DFT results

An O atom (in a molecule with no bond to the surface; bonded to C and Si; accepting 2 H bonds from O) of intact adsorbed SiMe3(OMe) on OH- and H-passivated Si(100)-2×1 (one of each per dimer, OH lining one side of the row and H the other) (adsorbed at an areal density of 0.85/nm²) was studied in r²SCAN+rVV10 (remark: the surface is metastable, as it has a lower form), where its r(O-C) equals 1.43 angstrom, its r(O-Si) equals 1.69 angstrom, its shortest accepted hydrogen-bond distance r(H···A) with O as donor equals 1.79 angstrom and its height relative to the topmost heavy atom of the surface before adsorption equals 1.8 angstrom.